First-principles data

Crystal & Space group & System & Method & ΔE$_{f}$ [eV per atom] & measured \\
\hline
CeCoTm$_{2}$ & Pnma, orthorhombic & - & DFT (r2SCAN) & -0.16 & - \\
GaInTe$_{3}$ & Cc, monoclinic & - & r²SCAN+rVV10 & -0.39 & - \\
Al$_{7}$B$_{12}$Cd$_{3}$ & P31m, trigonal & - & DFT (r2SCAN) & -0.01 & - \\
α-molybdic oxide & - & - & r²SCAN+U & -1.87 & formation enthalpy -755.3 kJ/mol (298 K) \\
Al$_{3}$GaSb$_{4}$ & P$\bar{4}$3m, cubic & - & r²SCAN+rVV10 & -0.22 & - \\
AlGdLi$_{2}$Nb$_{20}$O$_{32}$ & P1, triclinic & - & DFT (r2SCAN) & -2.51 & - \\
MgAl$_{2}$O$_{4}$ (magnesium aluminum oxide) & I4$_{1}$/amd, tetragonal & - & DFT (r2SCAN) & -3.21 & MgAl2O4 (Fd-3m): formation enthalpy -2299.1 kJ/mol (298.15 K, oxide melt solution calorimetry) \\
Pb2Hf2ZrN3 & I4/mmm & no spin & DFT (r2SCAN) & -1.21 & - \\